First-principles data

compound	symmetry	case	theory	remark	result
Al$_{2}$O$_{3}$	R$\bar{3}$c	Pd$_{i}$ diffusion, corundum, charge state +2, unpaired electrons: 2	DFT-HSE06	If the spin changes on the way, to 0 unpaired electrons, the barrier in r2SCAN could be as low as 2.42 eV; If the spin changes on the way, to 0 unpaired electrons, the barrier in HSE06 could be as low as 2.41 eV	migration barrier (in all three dimensions) 3.06 eV
Li$_{2}$CdSiS$_{4}$	Pmn2$_{1}$	Li-on-Si antisite	r2SCAN with HSE06 band edges	-	transition level above valence band (-2/-3) 2.80 eV; transition level below conduction band (-2/-3) 1.06 eV
HfAl4C4	P-3m1	dilute Cu solute	DFT-r2SCAN	it replaces C	heat of solution at saturation 2.22 eV; change of volume 7.5 Å³ per solute atom
Ba4InIr3O12	C2/m	(110) surface, ending in half a plane of In over Ba, O, 2 O, BaO and 2 O	DFT-r2SCAN	-	work function 3.66 eV